HSEsol+SOC run on BaRa3Te4 (space group Pm-3m) finished: V/N = 44.9 Å³ per atom
DFT-PBEsol run on V3Cr2Ru(1 0 1) surface (space group P4/mmm), 8.3 Å film finished: work function Φ = 3.93 eV
DFT-r2SCAN run on ZrNi2Si(10-10) surface (space group P6_3/mmc), 6.8 Å film finished: average DOS within approximately ±0.2 eV of the Fermi level = 0.810 states/eV per atom
DFT-HSE06 run on V2GaC (space group P6_3/mmc), Ni replacing Ga, 1 in 8 finished: substitution energy = 0.93 eV